{"formula": "Tm3N2S", "sg": "P-3m1", "xc": "r²SCAN", "r2SCAN product λ⟨ω²⟩ of EPC constant and mean square phonon frequency [meV²]": 335, "ω_log [meV]": 27.0}
{"formula": "TaGe", "sg": "P2₁3", "xc": "r²SCAN", "r2SCAN product λ⟨ω²⟩ of EPC constant and mean square phonon frequency [meV²]": 106, "ω_log [meV]": 15.4}